{"compound": "hexagonal close-packed silver", "system": "-1.2% biaxial strain in the (10-10) plane", "method": "optB88-vdW", "D(E) averaged from about 0.2 eV below to about 0.2 eV above EF [states/eV per atom]": 0.281, "mean Fermi velocity ⟨vF⟩ [10⁵ m/s]": 13.54, "ΔE vs. the undeformed cell [meV atom⁻¹]": 2.224, "mean biaxial stress (tension positive) [GPa]": -1.809}
{"compound": "purple plague (AuAl2)", "system": "on the lattice of AuGa2", "method": "GGA-PBE", "D(E) averaged from about 0.2 eV below to about 0.2 eV above EF [states/eV per atom]": 0.310, "mean Fermi velocity ⟨vF⟩ [10⁵ m/s]": 10.84}
{"compound": "WC-type molybdenum phosphide", "system": "-0.5% biaxial strain in the (0001) plane", "method": "PBE+D2", "D(E) averaged from about 0.2 eV below to about 0.2 eV above EF [states/eV per atom]": 0.388, "mean Fermi velocity ⟨vF⟩ [10⁵ m/s]": 6.243, "ΔE vs. the undeformed cell [meV atom⁻¹]": 0.860, "mean biaxial stress (tension positive) [GPa]": -2.019}
{"compound": "monoclinic Hf2TiNiSi4", "space_group": "No. 6", "method": "GGA-PBE", "D(E) averaged from about 0.2 eV below to about 0.2 eV above EF [states/eV per atom]": 0.525}
{"compound": "tetragonal RhPtAl2", "space_group": "No. 123", "system": "-2.25% biaxial strain in the (001) plane, other dimensions held", "method": "r²SCAN", "D(E) averaged from about 0.2 eV below to about 0.2 eV above EF [states/eV per atom]": 0.418, "mean Fermi velocity ⟨vF⟩ [10⁵ m/s]": 5.622, "ΔE vs. the undeformed cell [meV atom⁻¹]": 22.28, "mean biaxial stress (tension positive) [GPa]": -12.06}
{"compound": "hexagonal PdFe", "space_group": "No. 187", "method": "LAK", "D(E) averaged from about 0.2 eV below to about 0.2 eV above EF [states/eV per atom]": 0.973, "mean Fermi velocity ⟨vF⟩ [10⁵ m/s]": 3.287, "spin polarization near EF [%]": -75.52, "highest spin moment of any atom [μB]": 3.269, "measured": "PdFe (CuAu type, P4/mmm): ordered moment 2.9 μB (for Fe, ordered state)"}
{"compound": "trigonal Mo2Co2NiSi4", "space_group": "No. 156", "system": "+3% biaxial strain in the (0001) plane, other dimensions held", "method": "GGA-PBEsol", "remark": "doubtful: the k-mesh, or the interpolation on it, may be too coarse", "D(E) averaged from about 0.2 eV below to about 0.2 eV above EF [states/eV per atom]": 0.621}
{"compound": "triclinic AgGeF6", "space_group": "No. 2", "system": "on the lattice of AgSnF6", "method": "PW91", "D(E) averaged from about 0.2 eV below to about 0.2 eV above EF [states/eV per atom]": 0.527}
{"compound": "rhombohedral CSi3", "space_group": "No. 160", "system": "+1.2% biaxial strain in the (0001) plane", "method": "r²SCAN", "D(E) averaged from about 0.2 eV below to about 0.2 eV above EF [states/eV per atom]": 0.152, "mean Fermi velocity ⟨vF⟩ [10⁵ m/s]": 5.835}
{"compound": "trigonal Na4PNF2", "space_group": "No. 156", "system": "at 6 GPa", "method": "GGA-PBE", "D(E) averaged from about 0.2 eV below to about 0.2 eV above EF [states/eV per atom]": 0.159}
{"compound": "MnP-type iron monophosphide", "method": "r²SCAN", "remark": "doubtful", "D(E) averaged from about 0.2 eV below to about 0.2 eV above EF [states/eV per atom]": 0.102}
{"compound": "AuPO2", "space_group": "R-3m", "method": "GGA-PBEsol", "remark": "doubtful", "D(E) averaged from about 0.2 eV below to about 0.2 eV above EF [states/eV per atom]": 0.104}
{"compound": "tetragonal CaRu2PAs", "space_group": "No. 107", "system": "on the lattice of CaFe2PAs", "method": "GGA-PBEsol", "D(E) averaged from about 0.2 eV below to about 0.2 eV above EF [states/eV per atom]": 0.443}
{"compound": "simple cubic antimony", "method": "DFT-LDA", "remark": "doubtful", "D(E) averaged from about 0.2 eV below to about 0.2 eV above EF [states/eV per atom]": 0.513}
{"compound": "hexagonal MoReS2Se2", "space_group": "No. 187", "method": "DFT-LDA", "D(E) averaged from about 0.2 eV below to about 0.2 eV above EF [states/eV per atom]": 0.381}
{"compound": "rhombohedral ZrTi2MoN4", "space_group": "No. 160", "system": "+3.38% shear strain between [0001] and [1-100]", "method": "PW91", "D(E) averaged from about 0.2 eV below to about 0.2 eV above EF [states/eV per atom]": 0.465}